Calculated properties

According to r2SCAN, CoPd2 (I4/mmm) has an optical reflectivity R at 450 nm of 62 %, an optical reflectivity R at 550 nm of 67 %, an optical reflectivity R at 633 nm of 68 % and an optical reflectivity R at 650 nm of 69 %.

At the r2SCAN level, ScRhAs (Pnma, No. 62) shows an optical reflectivity R at 450 nm of 49 %, an optical reflectivity R at 550 nm of 45 %, an optical reflectivity R at 633 nm of 47 % and an optical reflectivity R at 650 nm of 48 %.

At the r2SCAN level, La$_{4}$Co$_{3}$Ga$_{16}$ (P4/mmm, No. 123) shows an optical reflectivity R at 450 nm of 61 %, an optical reflectivity R at 550 nm of 60 %, an optical reflectivity R at 633 nm of 61 % and an optical reflectivity R at 650 nm of 61 %.

At the r2SCAN level, SrZn6Ga4 (P-6m2) shows an optical reflectivity R at 450 nm of 76 %, an optical reflectivity R at 550 nm of 74 %, an optical reflectivity R at 633 nm of 73 % and an optical reflectivity R at 650 nm of 74 %.

At the r2SCAN level, Ba$_{2}$RhAg (Amm2, No. 38) shows an optical reflectivity R at 450 nm of 50 %, an optical reflectivity R at 550 nm of 49 %, an optical reflectivity R at 633 nm of 51 % and an optical reflectivity R at 650 nm of 51 %.

According to r2SCAN, ScNi6Sn6 (P6/mmm) has an optical reflectivity R at 450 nm of 48 %, an optical reflectivity R at 550 nm of 51 %, an optical reflectivity R at 633 nm of 50 % and an optical reflectivity R at 650 nm of 49 %.

At the r2SCAN level, Ca$_{2}$Mg$_{4}$Zn$_{3}$ (C2/m, No. 12) shows an optical reflectivity R at 450 nm of 75 %, an optical reflectivity R at 550 nm of 78 %, an optical reflectivity R at 633 nm of 77 % and an optical reflectivity R at 650 nm of 77 %.

According to r2SCAN, B2 IrAl has an optical reflectivity R at 450 nm of 41 %, an optical reflectivity R at 550 nm of 43 %, an optical reflectivity R at 633 nm of 46 % and an optical reflectivity R at 650 nm of 47 %.

According to r2SCAN, SrNiRhAl5 (Imm2) has an optical reflectivity R at 450 nm of 48 %, an optical reflectivity R at 550 nm of 51 %, an optical reflectivity R at 633 nm of 57 % and an optical reflectivity R at 650 nm of 59 %.

According to r2SCAN, Pd2Al3 (I4/mmm) has an optical reflectivity R at 450 nm of 54 %, an optical reflectivity R at 550 nm of 57 %, an optical reflectivity R at 633 nm of 54 % and an optical reflectivity R at 650 nm of 52 %.

At the r2SCAN level, PtCu$_{2}$AuZn$_{4}$ (Pmm2, No. 25) shows an optical reflectivity R at 450 nm of 54 %, an optical reflectivity R at 550 nm of 71 %, an optical reflectivity R at 633 nm of 80 % and an optical reflectivity R at 650 nm of 82 %.

According to r2SCAN, LaCuGaGe$_{2}$ (I$\bar{4}$m2, No. 119) has an optical reflectivity R at 450 nm of 57 %, an optical reflectivity R at 550 nm of 55 %, an optical reflectivity R at 633 nm of 59 % and an optical reflectivity R at 650 nm of 59 %.

According to r2SCAN, Mg8Zr (I4/mmm) has an optical reflectivity R at 450 nm of 78 %, an optical reflectivity R at 550 nm of 75 %, an optical reflectivity R at 633 nm of 72 % and an optical reflectivity R at 650 nm of 71 %.

According to r2SCAN, Y$_{5}$Cu$_{4}$Ag (P4/mmm, No. 123) has an optical reflectivity R at 450 nm of 35 %, an optical reflectivity R at 550 nm of 38 %, an optical reflectivity R at 633 nm of 49 % and an optical reflectivity R at 650 nm of 54 %.

At the r2SCAN level, Ni$_{2}$CoSe$_{4}$ (Imma, No. 74) shows an optical reflectivity R at 450 nm of 50 %, an optical reflectivity R at 550 nm of 53 %, an optical reflectivity R at 633 nm of 53 % and an optical reflectivity R at 650 nm of 53 %.

At the r2SCAN level, ScPt$_{2}$Si$_{2}$ (P4/nmm, No. 129) shows an optical reflectivity R at 450 nm of 47 %, an optical reflectivity R at 550 nm of 46 %, an optical reflectivity R at 633 nm of 48 % and an optical reflectivity R at 650 nm of 48 %.